compound & space group & case & method & remark & ⁴⁵Sc isotropic hfc constant [MHz] & anisotropic hyperfine constant b of ⁴⁵Sc (A∥ = a + 2b) [MHz] \\
\hline
wurtzite aluminum nitride & P63mc, No. 186 & Sc_Al-Va_N associate, charge -2, spin 1/2, about C1 symmetry, nucleus: Sc with 3 N at 2.13 to 2.18 Å, part of the defect and with the most spin & PBEsol on HSE06 geometries & transition-metal guests' couplings missed their lab check; the orbital term is left out, and may be large & 12.6 & 29.2 \\
monoclinic hafnium oxide & - & Sc_Hf-Ta_Hf associate, charge +1, spin 1/2, about C1 symmetry, nucleus: Sc with 7 O at 2.05 to 2.31 Å, part of the defect, 2.19 Å from the atom with the most spin & DD-PBE0 on HSE06 geometries & transition-metal guests' couplings missed their lab check & -11.8 & -0.32 \\
tetragonal SrTiO3 & I4/mcm & Na on Sr's site next to Sc on Ti's site, charge -1, spin 1/2, about C1 symmetry, nucleus: Sc with 6 O at 2.03 to 2.09 Å, part of the defect, 4.32 Å from the atom with the most spin & r2SCAN on HSE06 geometries & transition-metal guests' couplings missed their lab check; this charge is never the stable one; some of the distortion may be the host's own & 1.54 & 1.28 \\
ordered Hf0.5Zr0.5O2 & Pc, No. 7 & Al_Zr-Sc_Hf associate, polar orthorhombic phase, Hf and Zr in alternate (001) planes, charge -1, spin 1/2, about C1 symmetry, nucleus: Sc with 7 O at 2.04 to 2.41 Å, part of the defect, 2.41 Å from the atom with the most spin & PBEsol on HSE06 geometries & transition-metal guests' couplings missed their lab check; this charge is never the stable one & -3.68 & 0.95 \\